Relaxed structures from a DFT study of Zn(C2H5)2 adsorbed on Ir(111) precovered with 4.8 C2H5 per nm²

They can include metastable forms and reference structures, such as a clean host or a free molecule. Learned potentials proposed many of the starting structures, and made any amorphous part.

A slab (C14H35Ir96Zn), relaxed in rev-vdW-DF2 with the first 64 atoms held:
146
Lattice="10.9144 0 0 -5.4572 9.4522 0 0 0 30" pbc="T T F"
Ir 1.364 0.788 6
Ir 4.093 0.788 6
Ir 6.822 0.788 6
Ir 9.55 0.788 6
Ir 0 3.151 6
Ir 2.729 3.151 6
Ir 5.457 3.151 6
Ir 8.186 3.151 6
Ir -1.364 5.514 6
Ir 1.364 5.514 6
Ir 4.093 5.514 6
Ir 6.822 5.514 6
Ir -2.729 7.877 6
Ir 0 7.877 6
Ir 2.729 7.877 6
Ir 5.457 7.877 6
Ir 0 0 8.228
Ir 2.729 0 8.228
Ir 5.457 0 8.228
Ir 8.186 0 8.228
Ir -1.364 2.363 8.228
Ir 1.364 2.363 8.228
Ir 4.093 2.363 8.228
Ir 6.822 2.363 8.228
Ir -2.729 4.726 8.228
Ir 0 4.726 8.228
Ir 2.729 4.726 8.228
Ir 5.457 4.726 8.228
Ir -4.093 7.089 8.228
Ir -1.364 7.089 8.228
Ir 1.364 7.089 8.228
Ir 4.093 7.089 8.228
Ir 0 1.575 10.456
Ir 2.729 1.575 10.456
Ir 5.457 1.575 10.456
Ir 8.186 1.575 10.456
Ir -1.364 3.938 10.456
Ir 1.364 3.938 10.456
Ir 4.093 3.938 10.456
Ir 6.822 3.938 10.456
Ir -2.729 6.301 10.456
Ir 0 6.301 10.456
Ir 2.729 6.301 10.456
Ir 5.457 6.301 10.456
Ir -4.093 8.665 10.456
Ir -1.364 8.665 10.456
Ir 1.364 8.665 10.456
Ir 4.093 8.665 10.456
Ir 1.364 0.788 12.684
Ir 4.093 0.788 12.684
Ir 6.822 0.788 12.684
Ir 9.55 0.788 12.684
Ir 0 3.151 12.684
Ir 2.729 3.151 12.684
Ir 5.457 3.151 12.684
Ir 8.186 3.151 12.684
Ir -1.364 5.514 12.684
Ir 1.364 5.514 12.684
Ir 4.093 5.514 12.684
Ir 6.822 5.514 12.684
Ir -2.729 7.877 12.684
Ir 0 7.877 12.684
Ir 2.729 7.877 12.684
Ir 5.457 7.877 12.684
Ir 0.019 0.002 14.925
Ir -1.342 2.345 14.913
Ir 1.364 2.341 14.92
Ir 4.087 2.36 14.912
Ir 6.827 2.368 14.902
Ir 0.012 4.733 14.914
Ir 2.725 4.724 14.894
Ir 5.471 4.715 14.909
Ir 8.185 4.711 14.907
Ir -4.083 7.096 14.904
Ir -1.347 7.083 14.891
Ir 1.355 7.098 14.925
Ir 4.097 7.091 14.882
Ir -2.729 9.438 14.907
Ir 0.014 9.449 14.904
Ir 2.729 9.448 14.906
Ir -2.702 6.28 17.035
Ir 5.444 6.291 17.046
Ir 2.744 1.549 17.118
Ir 5.455 1.585 17.07
Ir 8.186 1.578 17.051
Ir -1.353 3.923 17.059
Ir 1.375 3.919 17.061
Ir 4.085 3.946 17.109
Ir 2.751 6.304 17.057
Ir 4.095 8.643 17.053
Ir -1.345 8.654 17.051
Ir -0.001 1.575 17.224
Ir 6.841 3.933 17.204
Ir 0.002 6.288 17.21
Ir -4.074 8.608 17.201
Ir 1.387 8.684 17.219
C -0.234 1.486 19.334
Zn 3.511 2.77 19.319
C 6.93 4.185 19.314
C 0.331 5.98 19.297
C -3.859 8.158 19.279
C 1.112 9.003 19.315
H 6.306 0.609 19.434
H 0.631 4.93 19.381
H -3.038 7.431 19.38
H 9.747 0.927 19.48
H 7.71 4.938 19.492
H 1.225 6.565 19.53
H 0.199 8.443 19.54
H 5.973 4.649 19.581
H 5.493 6.677 19.599
H 0.586 0.852 19.679
H -0.973 3.503 19.729
H -3.487 9.097 19.709
H 7.985 2.324 19.778
H 3.678 5.392 19.783
C 5.843 7.637 20.022
H 4.993 8.33 19.988
C -0.269 2.761 20.143
H 2.696 7.676 20.083
H 6.27 2.332 20.226
C 7.172 2.956 20.168
H 0.725 3.226 20.195
H -1.636 5.599 20.171
H 3.744 0.362 20.288
C -0.771 6.263 20.301
H -1.139 7.299 20.262
C 2.223 8.648 20.289
H 3.02 9.404 20.288
C 3.464 4.536 20.436
H 2.379 4.513 20.627
C 3.622 1.337 20.778
H 6.094 7.452 21.086
H 4.595 1.628 21.207
H -0.588 2.547 21.181
H 7.442 3.245 21.202
H -0.383 6.096 21.325
H 1.816 8.608 21.317
H 1.58 0.947 21.462
H 5.35 4.598 21.541
C 4.267 4.544 21.719
C 2.536 1.336 21.838
H 2.34 2.34 22.246
H 4.075 3.665 22.35
H 4.002 5.435 22.32
H 2.826 0.696 22.693

A slab (C14H35Ir96Zn), relaxed in rev-vdW-DF2 with the first 64 atoms held:
146
Lattice="10.9144 0 0 -5.4572 9.4522 0 0 0 30" pbc="T T F"
Ir 1.364 0.788 6
Ir 4.093 0.788 6
Ir 6.822 0.788 6
Ir 9.55 0.788 6
Ir 0 3.151 6
Ir 2.729 3.151 6
Ir 5.457 3.151 6
Ir 8.186 3.151 6
Ir -1.364 5.514 6
Ir 1.364 5.514 6
Ir 4.093 5.514 6
Ir 6.822 5.514 6
Ir -2.729 7.877 6
Ir 0 7.877 6
Ir 2.729 7.877 6
Ir 5.457 7.877 6
Ir 0 0 8.228
Ir 2.729 0 8.228
Ir 5.457 0 8.228
Ir 8.186 0 8.228
Ir -1.364 2.363 8.228
Ir 1.364 2.363 8.228
Ir 4.093 2.363 8.228
Ir 6.822 2.363 8.228
Ir -2.729 4.726 8.228
Ir 0 4.726 8.228
Ir 2.729 4.726 8.228
Ir 5.457 4.726 8.228
Ir -4.093 7.089 8.228
Ir -1.364 7.089 8.228
Ir 1.364 7.089 8.228
Ir 4.093 7.089 8.228
Ir 0 1.575 10.456
Ir 2.729 1.575 10.456
Ir 5.457 1.575 10.456
Ir 8.186 1.575 10.456
Ir -1.364 3.938 10.456
Ir 1.364 3.938 10.456
Ir 4.093 3.938 10.456
Ir 6.822 3.938 10.456
Ir -2.729 6.301 10.456
Ir 0 6.301 10.456
Ir 2.729 6.301 10.456
Ir 5.457 6.301 10.456
Ir -4.093 8.665 10.456
Ir -1.364 8.665 10.456
Ir 1.364 8.665 10.456
Ir 4.093 8.665 10.456
Ir 1.364 0.788 12.684
Ir 4.093 0.788 12.684
Ir 6.822 0.788 12.684
Ir 9.55 0.788 12.684
Ir 0 3.151 12.684
Ir 2.729 3.151 12.684
Ir 5.457 3.151 12.684
Ir 8.186 3.151 12.684
Ir -1.364 5.514 12.684
Ir 1.364 5.514 12.684
Ir 4.093 5.514 12.684
Ir 6.822 5.514 12.684
Ir -2.729 7.877 12.684
Ir 0 7.877 12.684
Ir 2.729 7.877 12.684
Ir 5.457 7.877 12.684
Ir 8.194 0.021 14.912
Ir 1.363 2.354 14.888
Ir 4.097 2.367 14.908
Ir 6.835 2.359 14.902
Ir 9.544 2.365 14.93
Ir -2.714 4.722 14.912
Ir -0.01 4.714 14.911
Ir 2.743 4.714 14.898
Ir 5.463 4.717 14.912
Ir -4.081 7.095 14.909
Ir -1.365 7.101 14.901
Ir 1.369 7.081 14.885
Ir 4.105 7.089 14.882
Ir -2.723 9.438 14.928
Ir -0.013 9.447 14.905
Ir -5.441 9.451 14.913
Ir 5.452 1.581 17.042
Ir 0.021 6.294 17.05
Ir 1.391 8.638 17.043
Ir 0.009 1.579 17.067
Ir 2.731 1.58 17.064
Ir 1.383 3.924 17.053
Ir 6.832 3.945 17.065
Ir -2.723 6.309 17.064
Ir 2.744 6.299 17.057
Ir 5.457 6.304 17.061
Ir 4.095 8.65 17.058
Ir 8.166 1.559 17.22
Ir 4.096 3.939 17.239
Ir -1.352 3.954 17.227
Ir -1.306 8.646 17.243
Ir -4.106 8.67 17.231
C 7.747 1.461 19.315
C -1.16 4.123 19.348
C -4.355 8.701 19.346
H 6.706 1.111 19.422
C 4.158 3.918 19.37
C -1.001 8.683 19.355
H -0.168 4.557 19.55
H 5.516 8.42 19.546
H 4.546 0.295 19.629
H 4.964 4.623 19.645
H 1.141 8.245 19.561
H 0.746 1.366 19.725
H 7.754 2.502 19.664
H 4.487 2.907 19.66
H -1.141 3.092 19.729
H -2.254 5.986 19.678
H 0.094 6.824 19.722
H -3.735 7.874 19.727
H 2.451 0.908 19.828
H 2.039 3.606 19.789
H 2.545 5.315 19.839
H -1.943 8.312 19.778
H 3.236 9.007 19.811
H 7.671 4.533 19.901
C 0.16 7.905 19.945
C 1.429 0.558 20.042
C -2.23 4.944 20.049
C 2.862 4.285 20.075
C 8.668 0.6 20.159
H 9.7 0.975 20.154
H 4.303 6.744 20.803
H 0.183 8.022 21.047
H 1.334 0.449 21.14
H -2.035 4.988 21.139
H 8.321 0.591 21.21
H 2.975 4.215 21.175
H 6.126 1.918 21.47
H 6.657 6.49 21.705
H 3.588 1.912 21.785
C 4.537 6.951 21.86
H 4.662 8.043 21.954
Zn 5.694 4.244 22.309
C 5.791 6.195 22.323
C 5.664 2.293 22.399
H 3.645 6.677 22.445
H 4.343 0.546 22.619
C 4.284 1.648 22.596
H 6.343 1.989 23.215
H 6.047 6.491 23.356
H 3.812 1.964 23.539

A slab (C14H35Ir96Zn), relaxed in rev-vdW-DF2 with the first 64 atoms held:
146
Lattice="10.9144 0 0 -5.4572 9.4522 0 0 0 30" pbc="T T F"
Ir 1.364 0.788 6
Ir 4.093 0.788 6
Ir 6.822 0.788 6
Ir 9.55 0.788 6
Ir 0 3.151 6
Ir 2.729 3.151 6
Ir 5.457 3.151 6
Ir 8.186 3.151 6
Ir -1.364 5.514 6
Ir 1.364 5.514 6
Ir 4.093 5.514 6
Ir 6.822 5.514 6
Ir -2.729 7.877 6
Ir 0 7.877 6
Ir 2.729 7.877 6
Ir 5.457 7.877 6
Ir 0 0 8.228
Ir 2.729 0 8.228
Ir 5.457 0 8.228
Ir 8.186 0 8.228
Ir -1.364 2.363 8.228
Ir 1.364 2.363 8.228
Ir 4.093 2.363 8.228
Ir 6.822 2.363 8.228
Ir -2.729 4.726 8.228
Ir 0 4.726 8.228
Ir 2.729 4.726 8.228
Ir 5.457 4.726 8.228
Ir -4.093 7.089 8.228
Ir -1.364 7.089 8.228
Ir 1.364 7.089 8.228
Ir 4.093 7.089 8.228
Ir 0 1.575 10.456
Ir 2.729 1.575 10.456
Ir 5.457 1.575 10.456
Ir 8.186 1.575 10.456
Ir -1.364 3.938 10.456
Ir 1.364 3.938 10.456
Ir 4.093 3.938 10.456
Ir 6.822 3.938 10.456
Ir -2.729 6.301 10.456
Ir 0 6.301 10.456
Ir 2.729 6.301 10.456
Ir 5.457 6.301 10.456
Ir -4.093 8.665 10.456
Ir -1.364 8.665 10.456
Ir 1.364 8.665 10.456
Ir 4.093 8.665 10.456
Ir 1.364 0.788 12.684
Ir 4.093 0.788 12.684
Ir 6.822 0.788 12.684
Ir 9.55 0.788 12.684
Ir 0 3.151 12.684
Ir 2.729 3.151 12.684
Ir 5.457 3.151 12.684
Ir 8.186 3.151 12.684
Ir -1.364 5.514 12.684
Ir 1.364 5.514 12.684
Ir 4.093 5.514 12.684
Ir 6.822 5.514 12.684
Ir -2.729 7.877 12.684
Ir 0 7.877 12.684
Ir 2.729 7.877 12.684
Ir 5.457 7.877 12.684
Ir 2.738 0.01 14.909
Ir -1.353 2.369 14.91
Ir 1.372 2.353 14.91
Ir 4.089 2.355 14.902
Ir 6.838 2.374 14.898
Ir -0.002 4.714 14.913
Ir 2.73 4.743 14.91
Ir 5.475 4.726 14.905
Ir 8.193 4.705 14.926
Ir -4.084 7.083 14.893
Ir -1.35 7.079 14.886
Ir 1.384 7.09 14.923
Ir 4.082 7.089 14.922
Ir -5.452 9.445 14.909
Ir 0.024 9.443 14.902
Ir 2.729 9.449 14.901
Ir 5.479 1.575 17.035
Ir 4.097 3.925 17.031
Ir 5.484 6.315 17.049
Ir 0.013 1.561 17.09
Ir 8.196 1.581 17.057
Ir 1.374 3.93 17.05
Ir -2.707 6.305 17.057
Ir 0.009 6.295 17.061
Ir -4.067 8.646 17.111
Ir -1.361 8.647 17.05
Ir 4.094 8.673 17.101
Ir 2.755 1.581 17.207
Ir -1.346 3.945 17.244
Ir 6.809 3.923 17.219
Ir 1.357 8.669 17.189
Ir 2.747 6.277 17.251
C 3.088 1.577 19.311
C 6.485 4.141 19.314
H 3.625 4.787 19.261
C 3.225 5.822 19.298
C 1.217 8.852 19.292
Zn 5.557 8.994 19.285
H 0.092 3.795 19.426
C -0.999 3.865 19.36
H 6.763 0.468 19.517
H 4.091 1.996 19.484
H 5.461 4.512 19.451
H -0.94 8.729 19.545
H 3.127 0.52 19.592
H 7.15 4.968 19.58
H 4.084 6.462 19.561
H -1.381 2.879 19.657
H 2.131 8.37 19.651
H -1.855 5.86 19.784
H -0.1 7.192 19.784
H 2.036 3.374 19.919
H -3.097 7.744 19.91
C -0.016 8.274 19.946
H 1.06 1.901 20.018
H 5.928 2.176 20.068
H 7.675 2.478 20.104
H 1.244 5.381 20.11
H 8.876 0.676 20.156
C 2.073 2.304 20.16
C 6.691 2.951 20.23
C -1.492 4.961 20.308
C 2.186 5.856 20.409
C -3.902 8.163 20.523
C 9.644 0.114 20.698
H 1.958 6.872 20.748
H 5.944 6.294 20.897
H -2.303 4.604 20.956
H -0.677 5.292 20.973
H -0.015 8.46 21.04
H 3.767 8.593 20.999
H -3.545 9.056 21.056
H 2.328 2.212 21.235
H 6.606 3.271 21.287
H 2.575 5.304 21.285
C 6.381 7.141 21.445
H -0.423 1.907 21.613
C 10.187 0.886 21.886
H -3.765 6.716 22.121
H 5.595 7.572 22.081
H 0.136 0.397 22.361
H 9.408 0.984 22.665

A slab (C14H35Ir96Zn), relaxed in rev-vdW-DF2 with the first 64 atoms held:
146
Lattice="10.9144 0 0 -5.4572 9.4522 0 0 0 30" pbc="T T F"
Ir 1.364 0.788 6
Ir 4.093 0.788 6
Ir 6.822 0.788 6
Ir 9.55 0.788 6
Ir 0 3.151 6
Ir 2.729 3.151 6
Ir 5.457 3.151 6
Ir 8.186 3.151 6
Ir -1.364 5.514 6
Ir 1.364 5.514 6
Ir 4.093 5.514 6
Ir 6.822 5.514 6
Ir -2.729 7.877 6
Ir 0 7.877 6
Ir 2.729 7.877 6
Ir 5.457 7.877 6
Ir 0 0 8.228
Ir 2.729 0 8.228
Ir 5.457 0 8.228
Ir 8.186 0 8.228
Ir -1.364 2.363 8.228
Ir 1.364 2.363 8.228
Ir 4.093 2.363 8.228
Ir 6.822 2.363 8.228
Ir -2.729 4.726 8.228
Ir 0 4.726 8.228
Ir 2.729 4.726 8.228
Ir 5.457 4.726 8.228
Ir -4.093 7.089 8.228
Ir -1.364 7.089 8.228
Ir 1.364 7.089 8.228
Ir 4.093 7.089 8.228
Ir 0 1.575 10.456
Ir 2.729 1.575 10.456
Ir 5.457 1.575 10.456
Ir 8.186 1.575 10.456
Ir -1.364 3.938 10.456
Ir 1.364 3.938 10.456
Ir 4.093 3.938 10.456
Ir 6.822 3.938 10.456
Ir -2.729 6.301 10.456
Ir 0 6.301 10.456
Ir 2.729 6.301 10.456
Ir 5.457 6.301 10.456
Ir -4.093 8.665 10.456
Ir -1.364 8.665 10.456
Ir 1.364 8.665 10.456
Ir 4.093 8.665 10.456
Ir 1.364 0.788 12.684
Ir 4.093 0.788 12.684
Ir 6.822 0.788 12.684
Ir 9.55 0.788 12.684
Ir 0 3.151 12.684
Ir 2.729 3.151 12.684
Ir 5.457 3.151 12.684
Ir 8.186 3.151 12.684
Ir -1.364 5.514 12.684
Ir 1.364 5.514 12.684
Ir 4.093 5.514 12.684
Ir 6.822 5.514 12.684
Ir -2.729 7.877 12.684
Ir 0 7.877 12.684
Ir 2.729 7.877 12.684
Ir 5.457 7.877 12.684
Ir 0.018 0.001 14.915
Ir 1.361 2.341 14.922
Ir -1.349 2.35 14.908
Ir 4.086 2.363 14.912
Ir 6.818 2.37 14.901
Ir 0.012 4.729 14.909
Ir 2.728 4.724 14.897
Ir 5.47 4.731 14.944
Ir 8.183 4.71 14.906
Ir -4.078 7.091 14.897
Ir -1.345 7.082 14.891
Ir 1.353 7.096 14.925
Ir 4.099 7.088 14.882
Ir -2.729 9.434 14.907
Ir 0.008 9.448 14.905
Ir 2.721 9.449 14.894
Ir 8.185 1.569 17.049
Ir -2.666 6.275 17.04
Ir 2.752 6.304 17.05
Ir 4.046 8.678 17.019
Ir 2.737 1.529 17.116
Ir 5.451 1.577 17.073
Ir -1.351 3.917 17.055
Ir 1.377 3.909 17.059
Ir 4.081 3.938 17.114
Ir 5.478 6.284 17.094
Ir -1.36 8.64 17.067
Ir 0.001 1.572 17.233
Ir 6.852 3.912 17.205
Ir 0.01 6.279 17.216
Ir -4.093 8.614 17.18
Ir 1.37 8.68 17.219
H 5.542 6.67 18.897
C 6.093 7.728 18.979
Zn 3.57 2.726 19.317
C 7.055 4.098 19.312
H 0.79 4.795 19.277
C 0.481 5.854 19.256
C 1.171 8.907 19.332
C -0.066 1.406 19.351
H 5.252 8.327 19.36
H 6.329 0.495 19.494
H 9.995 0.74 19.532
H 7.939 4.73 19.471
H 1.395 6.423 19.462
H 0.846 0.862 19.624
H 6.179 4.677 19.632
H 0.296 8.3 19.58
H 7.944 2.148 19.723
H -2.966 6.868 19.72
H -0.961 3.347 19.793
H 3.812 5.339 19.837
H 2.842 7.622 19.986
H 3.579 0.258 20.117
C 7.178 2.83 20.13
C -3.803 7.478 20.078
H 6.227 2.283 20.158
C -0.211 2.651 20.2
C 2.345 8.573 20.238
H 3.111 9.36 20.212
H 0.741 3.191 20.289
H -1.409 5.413 20.259
C -0.544 6.082 20.352
H -0.92 7.115 20.379
H -3.393 8.435 20.426
C 3.588 4.466 20.463
C 3.61 1.2 20.68
H 2.506 4.471 20.677
H 6.649 6.968 20.943
H 4.64 1.337 21.05
H -0.532 2.382 21.224
H 7.462 3.062 21.175
H -0.077 5.878 21.334
H 1.998 8.494 21.287
H 1.594 0.981 21.509
H 5.492 4.506 21.538
C 4.415 4.416 21.733
C 2.612 1.248 21.825
H 2.552 2.241 22.296
H 4.261 3.494 22.311
H 4.141 5.26 22.395
H 2.895 0.535 22.622

A slab (C14H35Ir96Zn), relaxed in rev-vdW-DF2 with the first 64 atoms held:
146
Lattice="10.9144 0 0 -5.4572 9.4522 0 0 0 30" pbc="T T F"
Ir 1.364 0.788 6
Ir 4.093 0.788 6
Ir 6.822 0.788 6
Ir 9.55 0.788 6
Ir 0 3.151 6
Ir 2.729 3.151 6
Ir 5.457 3.151 6
Ir 8.186 3.151 6
Ir -1.364 5.514 6
Ir 1.364 5.514 6
Ir 4.093 5.514 6
Ir 6.822 5.514 6
Ir -2.729 7.877 6
Ir 0 7.877 6
Ir 2.729 7.877 6
Ir 5.457 7.877 6
Ir 0 0 8.228
Ir 2.729 0 8.228
Ir 5.457 0 8.228
Ir 8.186 0 8.228
Ir -1.364 2.363 8.228
Ir 1.364 2.363 8.228
Ir 4.093 2.363 8.228
Ir 6.822 2.363 8.228
Ir -2.729 4.726 8.228
Ir 0 4.726 8.228
Ir 2.729 4.726 8.228
Ir 5.457 4.726 8.228
Ir -4.093 7.089 8.228
Ir -1.364 7.089 8.228
Ir 1.364 7.089 8.228
Ir 4.093 7.089 8.228
Ir 0 1.575 10.456
Ir 2.729 1.575 10.456
Ir 5.457 1.575 10.456
Ir 8.186 1.575 10.456
Ir -1.364 3.938 10.456
Ir 1.364 3.938 10.456
Ir 4.093 3.938 10.456
Ir 6.822 3.938 10.456
Ir -2.729 6.301 10.456
Ir 0 6.301 10.456
Ir 2.729 6.301 10.456
Ir 5.457 6.301 10.456
Ir -4.093 8.665 10.456
Ir -1.364 8.665 10.456
Ir 1.364 8.665 10.456
Ir 4.093 8.665 10.456
Ir 1.364 0.788 12.684
Ir 4.093 0.788 12.684
Ir 6.822 0.788 12.684
Ir 9.55 0.788 12.684
Ir 0 3.151 12.684
Ir 2.729 3.151 12.684
Ir 5.457 3.151 12.684
Ir 8.186 3.151 12.684
Ir -1.364 5.514 12.684
Ir 1.364 5.514 12.684
Ir 4.093 5.514 12.684
Ir 6.822 5.514 12.684
Ir -2.729 7.877 12.684
Ir 0 7.877 12.684
Ir 2.729 7.877 12.684
Ir 5.457 7.877 12.684
Ir 2.736 0.013 14.911
Ir 8.18 0 14.898
Ir -1.353 2.37 14.903
Ir 1.374 2.361 14.909
Ir 4.089 2.361 14.906
Ir 6.834 2.377 14.894
Ir 0.003 4.718 14.915
Ir 2.732 4.749 14.912
Ir 5.474 4.726 14.908
Ir 8.193 4.705 14.927
Ir -4.082 7.08 14.893
Ir -1.348 7.081 14.887
Ir 1.383 7.094 14.925
Ir 4.082 7.093 14.919
Ir -5.449 9.447 14.905
Ir 0.02 9.448 14.904
Ir 5.47 1.595 17.033
Ir 8.196 1.588 17.048
Ir 4.093 3.947 17.05
Ir 5.478 6.31 17.049
Ir -1.369 8.64 17.05
Ir 0.019 1.56 17.082
Ir 1.388 3.942 17.06
Ir -2.699 6.307 17.054
Ir 0.016 6.295 17.067
Ir -4.073 8.643 17.11
Ir 4.093 8.695 17.085
Ir 2.75 1.578 17.199
Ir -1.332 3.931 17.219
Ir 6.808 3.938 17.236
Ir 2.754 6.303 17.244
Ir 1.335 8.692 17.208
H 6.062 0.737 19.309
C 3.116 1.51 19.294
C -1.157 3.692 19.328
C 6.604 4.355 19.328
C 3.2 6.445 19.33
Zn 5.563 8.99 19.309
C 1.012 9.162 19.267
H 5.738 5.031 19.42
H 4.25 6.78 19.402
H 3.361 0.467 19.544
H 4.027 2.099 19.458
H -0.359 2.956 19.491
H 8.826 3.216 19.648
H 7.488 4.961 19.561
H 2.589 7.277 19.697
H -0.866 8.12 19.707
H 2.028 9.232 19.676
H 3.591 4.358 19.827
H 0.066 5.412 19.797
H -3.241 7.432 19.809
H 1.711 3.046 19.905
H -1.658 5.71 20.028
H 8.993 0.882 20.143
H 1.105 1.408 20.111
C -0.872 4.945 20.127
C 0.146 8.261 20.124
C 2.008 2.028 20.178
H 7.208 2.433 20.219
C 3.019 5.223 20.201
H 0.586 7.263 20.243
H 5.468 2.748 20.285
C 6.455 3.226 20.335
H 1.966 4.926 20.267
C -3.914 7.999 20.463
C 9.682 0.234 20.701
H -3.373 8.849 20.901
H 3.703 8.756 20.977
H 5.745 6.313 21.073
H 0.033 8.7 21.134
H 2.324 2.036 21.24
H -0.772 4.706 21.205
H 3.369 5.434 21.231
H 6.566 3.634 21.358
C 6.331 7.133 21.512
H -0.344 1.97 21.683
C 10.238 0.949 21.921
H -3.816 6.661 22.155
H 5.664 7.706 22.171
H 0.175 0.425 22.383
H 9.459 1.04 22.7

A slab (C14H35Ir96Zn), relaxed in rev-vdW-DF2 with the first 64 atoms held:
146
Lattice="10.9144 0 0 -5.4572 9.4522 0 0 0 35" pbc="T T F"
Ir 1.364 0.788 6
Ir 4.093 0.788 6
Ir 6.822 0.788 6
Ir 9.55 0.788 6
Ir 0 3.151 6
Ir 2.729 3.151 6
Ir 5.457 3.151 6
Ir 8.186 3.151 6
Ir -1.364 5.514 6
Ir 1.364 5.514 6
Ir 4.093 5.514 6
Ir 6.822 5.514 6
Ir -2.729 7.877 6
Ir 0 7.877 6
Ir 2.729 7.877 6
Ir 5.457 7.877 6
Ir 0 0 8.228
Ir 2.729 0 8.228
Ir 5.457 0 8.228
Ir 8.186 0 8.228
Ir -1.364 2.363 8.228
Ir 1.364 2.363 8.228
Ir 4.093 2.363 8.228
Ir 6.822 2.363 8.228
Ir -2.729 4.726 8.228
Ir 0 4.726 8.228
Ir 2.729 4.726 8.228
Ir 5.457 4.726 8.228
Ir -4.093 7.089 8.228
Ir -1.364 7.089 8.228
Ir 1.364 7.089 8.228
Ir 4.093 7.089 8.228
Ir 0 1.575 10.456
Ir 2.729 1.575 10.456
Ir 5.457 1.575 10.456
Ir 8.186 1.575 10.456
Ir -1.364 3.938 10.456
Ir 1.364 3.938 10.456
Ir 4.093 3.938 10.456
Ir 6.822 3.938 10.456
Ir -2.729 6.301 10.456
Ir 0 6.301 10.456
Ir 2.729 6.301 10.456
Ir 5.457 6.301 10.456
Ir -4.093 8.665 10.456
Ir -1.364 8.665 10.456
Ir 1.364 8.665 10.456
Ir 4.093 8.665 10.456
Ir 1.364 0.788 12.684
Ir 4.093 0.788 12.684
Ir 6.822 0.788 12.684
Ir 9.55 0.788 12.684
Ir 0 3.151 12.684
Ir 2.729 3.151 12.684
Ir 5.457 3.151 12.684
Ir 8.186 3.151 12.684
Ir -1.364 5.514 12.684
Ir 1.364 5.514 12.684
Ir 4.093 5.514 12.684
Ir 6.822 5.514 12.684
Ir -2.729 7.877 12.684
Ir 0 7.877 12.684
Ir 2.729 7.877 12.684
Ir 5.457 7.877 12.684
Ir 8.195 0.021 14.914
Ir 1.363 2.354 14.888
Ir 4.097 2.367 14.907
Ir 6.836 2.358 14.901
Ir 9.543 2.364 14.931
Ir -2.713 4.722 14.912
Ir -0.009 4.714 14.912
Ir 2.743 4.714 14.898
Ir 5.463 4.717 14.913
Ir -4.081 7.095 14.909
Ir -1.363 7.102 14.9
Ir 1.371 7.081 14.886
Ir 4.105 7.089 14.882
Ir -2.724 9.437 14.93
Ir -0.013 9.447 14.905
Ir -5.441 9.451 14.912
Ir 5.454 1.58 17.041
Ir 1.392 8.639 17.043
Ir 0.009 1.58 17.066
Ir 2.732 1.582 17.063
Ir 1.388 3.925 17.054
Ir 6.836 3.944 17.063
Ir -2.724 6.311 17.064
Ir 0.023 6.294 17.05
Ir 2.745 6.298 17.058
Ir 5.457 6.305 17.062
Ir 4.095 8.651 17.06
Ir 8.165 1.558 17.232
Ir 4.102 3.94 17.24
Ir -1.35 3.954 17.223
Ir -1.306 8.646 17.241
Ir -4.109 8.671 17.239
C 7.749 1.464 19.333
C -1.156 4.132 19.342
H 6.708 1.116 19.447
C 4.206 3.901 19.37
C -4.354 8.737 19.357
C -1.008 8.681 19.352
H -0.163 4.567 19.538
H 4.543 0.292 19.628
H 5.096 4.49 19.643
H -2.268 5.988 19.638
H 1.131 8.242 19.572
H 5.516 8.464 19.568
H 0.754 1.413 19.686
H 7.761 2.506 19.678
H 4.404 2.854 19.653
H -1.134 3.104 19.731
H 0.085 6.819 19.712
H 2.459 0.956 19.788
H 2.069 3.862 19.823
H -3.735 7.917 19.752
H -1.952 8.313 19.772
H 3.234 9.008 19.841
H 7.681 4.53 19.931
H 2.793 5.488 19.87
C 0.148 7.897 19.945
C 1.437 0.612 20.02
C -2.224 4.958 20.041
C 2.978 4.425 20.098
C 8.674 0.606 20.179
H 9.706 0.976 20.163
H 0.158 8.002 21.048
H 1.347 0.535 21.12
H -2.001 5.033 21.122
H 8.333 0.612 21.232
H 3.113 4.33 21.192
H 4.816 8.931 23.149
H -4.346 8.733 23.321
H 0.366 0.863 23.597
C -5.228 9.234 23.754
C 5.505 8.887 25.241
H 5.372 7.799 25.363
H -4.493 9.139 25.802
Zn 9.465 0.334 26.105
H 7.502 1.888 26.134
C 7.968 1.272 26.922
H 7.207 0.526 27.206
H 9.083 2.909 27.881
C 8.328 2.148 28.133
H 7.448 2.689 28.522
H 8.738 1.552 28.964
